Relaxed structures from a DFT study of P on Si's site next to interstitial F in SiC (P63mc); 4H polytype

They can include metastable forms, forms that only their symmetry keeps from distorting, and reference structures, such as a clean host or a free molecule. Many lattices were held, and may come from another functional. Learned potentials proposed many of the starting structures, and made any amorphous part.

A supercell with the defect (48 C, 1 F, 1 P and 47 Si atoms), relaxed in r2SCAN:
97
Lattice="9.2337 5.3311 0 -9.2337 5.3311 0 0 5.3311 10.0772" pbc="T T T"
Si 0.001 0.003 0.005
Si -1.541 2.666 0.006
Si 1.538 2.664 0.001
Si -0.001 5.334 0.004
Si -4.617 7.996 0.004
Si -1.538 7.995 0.002
Si 1.541 7.997 0.006
C 3.006 5.289 1.831
C 6.229 5.288 1.83
C 4.617 8.077 1.82
C -1.542 2.665 1.895
C 1.531 2.652 1.893
C -6.158 5.339 1.896
C -3.076 5.341 1.896
C -0.013 5.33 1.894
C -4.618 7.99 1.888
C -1.532 7.984 1.894
C 1.542 7.996 1.895
C 0.013 10.661 1.894
Si -0.008 1.773 2.518
Si -1.541 4.439 2.519
Si 1.521 4.431 2.501
Si -4.616 4.453 2.488
Si 4.618 4.458 2.518
Si -6.154 7.111 2.518
Si -3.079 7.112 2.518
Si 0.01 7.104 2.519
Si 3.109 7.098 2.505
Si 6.127 7.099 2.504
Si -1.52 9.762 2.5
Si 1.543 9.77 2.519
F 4.619 6.221 3.167
C 1.544 4.448 4.407
C -1.525 4.453 4.419
C -6.154 7.086 4.418
C -3.079 7.086 4.418
C 0.011 7.114 4.417
C 4.618 9.721 4.432
C -1.542 9.779 4.406
C 1.528 9.783 4.419
C -0.008 12.445 4.417
C 3.067 7.178 4.483
C 6.168 7.178 4.484
C -4.616 9.694 4.46
Si -3.058 5.324 5.048
Si 0.012 5.34 5.039
Si -7.692 7.997 5.035
Si -1.541 7.998 5.035
Si -0.011 10.671 5.039
Si 3.059 10.655 5.048
Si 3.084 5.315 5.055
Si -4.617 7.957 5.068
Si 1.513 8.031 5.074
P 4.617 8.009 5.053
Si 7.722 8.031 5.075
Si -3.083 10.646 5.055
C 0.004 5.334 6.927
C -4.618 7.981 6.947
C -1.54 8 6.921
C 1.521 8.006 6.948
C 4.616 8.002 6.874
C -6.161 10.662 6.934
C -3.075 10.662 6.934
C -0.006 10.666 6.926
C 3.074 10.661 6.929
C 6.158 10.661 6.929
C -1.523 13.337 6.948
C 1.538 13.331 6.922
Si -1.533 6.227 7.556
Si 1.534 6.224 7.566
Si -6.16 8.882 7.559
Si -3.077 8.881 7.559
Si -0.012 8.895 7.572
Si 3.057 8.892 7.556
Si 6.173 8.892 7.556
Si -4.618 11.535 7.553
Si 4.615 11.545 7.573
Si -1.537 11.556 7.566
Si 1.53 11.558 7.556
Si 0.01 14.226 7.572
C -1.532 6.226 9.441
C -6.165 8.891 9.442
C -3.07 8.891 9.442
C 3.082 8.874 9.436
C 6.15 8.874 9.436
C -4.618 11.557 9.443
C 1.53 11.557 9.441
C 1.537 6.222 9.456
C -0.003 8.89 9.461
C 4.616 11.547 9.458
C -1.539 11.553 9.456
C 0.001 14.221 9.462
Si -4.617 8.014 10.051
Si -6.158 10.663 10.075
Si -3.076 10.663 10.076
Si 3.062 10.654 10.06
Si 6.171 10.654 10.06

A supercell with the defect (48 C, 1 F, 1 P and 47 Si atoms), relaxed in HSE06:
97
Lattice="9.2337 5.3311 0 -9.2337 5.3311 0 0 5.3311 10.0772" pbc="T T T"
Si 0.001 0.003 0.004
Si -1.541 2.666 0.006
Si 1.538 2.664 0.001
Si -0.001 5.334 0.004
Si -4.617 7.997 0.005
Si -1.538 7.996 0.001
Si 1.541 7.997 0.007
C 3.007 5.289 1.833
C 6.227 5.289 1.832
C 4.617 8.075 1.822
C -1.543 2.665 1.896
C 1.531 2.652 1.893
C -6.157 5.339 1.896
C -3.076 5.341 1.896
C -0.013 5.33 1.894
C -4.618 7.991 1.889
C -1.532 7.984 1.894
C 1.543 7.995 1.896
C 0.013 10.661 1.894
Si -0.009 1.773 2.518
Si -1.542 4.439 2.519
Si 1.521 4.431 2.501
Si -4.616 4.452 2.489
Si 4.618 4.46 2.519
Si -6.154 7.112 2.518
Si -3.079 7.112 2.518
Si 0.01 7.104 2.518
Si 3.109 7.098 2.506
Si 6.126 7.098 2.506
Si -1.52 9.762 2.5
Si 1.543 9.769 2.519
F 4.619 6.22 3.173
C 1.544 4.448 4.407
C -1.526 4.453 4.419
C -6.154 7.085 4.418
C -3.079 7.086 4.418
C 0.011 7.114 4.417
C 4.618 9.719 4.433
C -1.542 9.779 4.407
C 1.528 9.783 4.419
C -0.008 12.445 4.417
C 3.069 7.179 4.483
C 6.166 7.179 4.484
C -4.616 9.694 4.459
Si -3.059 5.324 5.047
Si 0.011 5.34 5.038
Si -7.692 7.997 5.035
Si -1.541 7.997 5.035
Si -0.01 10.671 5.038
Si 3.059 10.655 5.047
Si 3.085 5.316 5.053
Si -4.617 7.957 5.067
Si 1.513 8.031 5.074
P 4.617 8.008 5.051
Si 7.722 8.031 5.074
Si -3.084 10.647 5.053
C 0.004 5.334 6.927
C -4.618 7.981 6.947
C -1.54 8 6.921
C 1.521 8.006 6.948
C 4.616 8.002 6.871
C -6.161 10.662 6.934
C -3.075 10.662 6.933
C -0.006 10.666 6.927
C 3.074 10.661 6.929
C 6.157 10.661 6.929
C -1.523 13.337 6.949
C 1.538 13.331 6.922
Si -1.533 6.227 7.556
Si 1.534 6.224 7.566
Si -6.16 8.882 7.559
Si -3.077 8.882 7.559
Si -0.012 8.895 7.572
Si 3.058 8.892 7.555
Si 6.172 8.892 7.555
Si -4.618 11.536 7.552
Si 4.615 11.545 7.573
Si -1.537 11.555 7.566
Si 1.53 11.558 7.556
Si 0.01 14.226 7.572
C -1.532 6.226 9.441
C -6.165 8.892 9.442
C -3.07 8.892 9.442
C 3.082 8.875 9.436
C 6.15 8.875 9.436
C -4.618 11.557 9.443
C 1.53 11.557 9.441
C 1.538 6.222 9.456
C -0.004 8.89 9.461
C 4.616 11.547 9.458
C -1.539 11.553 9.456
C 0.002 14.221 9.462
Si -4.617 8.014 10.051
Si -6.158 10.663 10.075
Si -3.076 10.663 10.075
Si 3.063 10.654 10.06
Si 6.171 10.654 10.06

A supercell with the defect (48 C, 1 F, 1 P and 47 Si atoms), relaxed in PBEsol:
97
Lattice="9.2337 5.3311 0 -9.2337 5.3311 0 0 5.3311 10.0772" pbc="T T T"
Si 0.001 0.003 0.005
Si -1.54 2.666 0.006
Si 1.538 2.664 0.001
Si -0.001 5.334 0.004
Si -4.617 7.996 0.004
Si -1.538 7.996 0.001
Si 1.541 7.997 0.006
C 3.008 5.29 1.833
C 6.227 5.289 1.832
C 4.617 8.074 1.822
C -1.541 2.666 1.895
C 1.531 2.652 1.893
C -6.158 5.339 1.896
C -3.076 5.34 1.896
C -0.013 5.33 1.894
C -4.618 7.989 1.888
C -1.533 7.984 1.894
C 1.541 7.996 1.895
C 0.012 10.661 1.894
Si -0.008 1.773 2.519
Si -1.541 4.44 2.519
Si 1.521 4.43 2.502
Si -4.616 4.453 2.491
Si 4.618 4.454 2.518
Si -6.155 7.111 2.518
Si -3.079 7.112 2.519
Si 0.009 7.104 2.518
Si 3.104 7.1 2.505
Si 6.132 7.101 2.504
Si -1.52 9.762 2.501
Si 1.543 9.77 2.519
F 4.62 6.219 3.185
C 1.545 4.448 4.406
C -1.525 4.454 4.418
C -6.154 7.085 4.417
C -3.079 7.085 4.417
C 0.011 7.114 4.416
C 4.618 9.719 4.432
C -1.542 9.779 4.405
C 1.528 9.784 4.418
C -0.008 12.445 4.417
C 3.068 7.181 4.483
C 6.168 7.181 4.484
C -4.615 9.69 4.459
Si -3.059 5.323 5.047
Si 0.012 5.34 5.038
Si -7.692 7.997 5.035
Si -1.542 7.998 5.035
P 4.618 8.008 5.05
Si -0.011 10.672 5.038
Si 3.06 10.654 5.047
Si 3.086 5.317 5.052
Si -4.617 7.954 5.07
Si 1.512 8.032 5.076
Si 7.724 8.033 5.076
Si -3.084 10.648 5.052
C 0.004 5.334 6.926
C -4.618 7.98 6.949
C -1.54 8 6.921
C 1.52 8.006 6.949
C 4.616 8.002 6.87
C -6.161 10.663 6.933
C -3.074 10.662 6.933
C -0.006 10.666 6.926
C 3.074 10.661 6.929
C 6.157 10.661 6.929
C 1.538 13.331 6.921
C -1.522 13.337 6.95
Si -1.533 6.227 7.555
Si 1.534 6.224 7.566
Si -6.16 8.882 7.558
Si -3.077 8.882 7.558
Si -0.013 8.895 7.572
Si 3.059 8.891 7.555
Si 6.171 8.891 7.555
Si -4.618 11.537 7.551
Si 4.615 11.544 7.574
Si -1.537 11.556 7.566
Si 1.53 11.558 7.555
Si 0.01 14.226 7.573
C -1.532 6.227 9.441
C -6.165 8.891 9.442
C -3.07 8.891 9.442
C 3.082 8.874 9.436
C 6.149 8.874 9.436
C -4.618 11.557 9.443
C 1.53 11.557 9.441
C 1.537 6.221 9.457
C -0.003 8.891 9.462
C 4.616 11.547 9.458
C -1.539 11.553 9.457
C 0.001 14.221 9.463
Si -4.617 8.013 10.049
Si -6.157 10.663 10.076
Si -3.076 10.663 10.076
Si 3.063 10.654 10.059
Si 6.171 10.654 10.059

A supercell with the defect (48 C, 1 F, 1 P and 47 Si atoms), relaxed in RPBE:
97
Lattice="9.2337 5.3311 0 -9.2337 5.3311 0 0 5.3311 10.0772" pbc="T T T"
Si 0.001 0.004 0.005
Si -1.54 2.667 0.005
Si 1.538 2.664 0.001
Si -0.001 5.335 0.004
Si -4.617 7.995 0.004
Si -1.538 7.996 0.001
Si 1.54 7.997 0.005
C 3.007 5.289 1.832
C 6.228 5.288 1.831
C 4.617 8.075 1.821
C -1.539 2.666 1.895
C 1.532 2.652 1.893
C -6.158 5.339 1.896
C -3.075 5.34 1.896
C -0.013 5.33 1.894
C -4.618 7.987 1.887
C -1.533 7.984 1.894
C 1.539 7.997 1.894
C 0.013 10.662 1.895
Si -0.007 1.773 2.519
Si -1.541 4.44 2.519
Si 1.52 4.43 2.502
Si -4.616 4.453 2.49
Si 4.618 4.45 2.516
Si -6.155 7.111 2.519
Si -3.078 7.112 2.519
Si 0.009 7.104 2.519
Si 3.101 7.102 2.503
Si 6.135 7.102 2.502
Si -1.519 9.762 2.501
Si 1.543 9.77 2.519
F 4.619 6.218 3.184
C 1.544 4.448 4.406
C -1.524 4.454 4.418
C -6.154 7.085 4.417
C -3.079 7.085 4.417
C 0.01 7.114 4.416
C 4.618 9.723 4.431
C -1.541 9.779 4.405
C 1.527 9.784 4.418
C -0.007 12.445 4.417
C 3.062 7.18 4.483
C 6.173 7.18 4.484
C -4.616 9.688 4.46
Si -3.059 5.324 5.047
Si 0.012 5.341 5.038
Si -7.691 7.998 5.034
Si -1.542 7.998 5.034
Si -0.011 10.672 5.038
Si 3.059 10.655 5.047
Si 3.085 5.316 5.053
Si -4.617 7.953 5.07
Si 1.509 8.033 5.076
P 4.617 8.008 5.051
Si 7.726 8.033 5.076
Si -3.084 10.647 5.053
C 0.004 5.335 6.926
C -4.618 7.98 6.949
C -1.54 8 6.921
C 4.616 8.002 6.875
C -6.161 10.663 6.934
C -3.074 10.662 6.934
C -0.006 10.666 6.926
C 3.074 10.661 6.929
C 6.157 10.661 6.929
C 1.538 13.331 6.921
C 1.52 8.006 6.95
C -1.522 13.337 6.951
Si -1.533 6.227 7.555
Si 1.534 6.224 7.567
Si -6.16 8.882 7.559
Si -3.077 8.882 7.559
Si -0.013 8.896 7.572
Si 3.058 8.892 7.556
Si 6.172 8.892 7.556
Si -4.618 11.536 7.553
Si 4.615 11.544 7.574
Si -1.537 11.556 7.567
Si 1.53 11.558 7.555
Si 0.011 14.226 7.573
C -1.532 6.227 9.44
C -6.166 8.891 9.442
C -3.07 8.891 9.442
C 3.082 8.874 9.436
C 6.149 8.874 9.436
C -4.618 11.556 9.443
C 1.53 11.558 9.44
C 1.538 6.222 9.457
C -0.003 8.891 9.462
C 4.616 11.546 9.458
C -1.539 11.553 9.457
C 0.001 14.222 9.462
Si -4.617 8.013 10.049
Si -6.158 10.662 10.076
Si -3.076 10.663 10.076
Si 3.062 10.654 10.058
Si 6.171 10.654 10.059
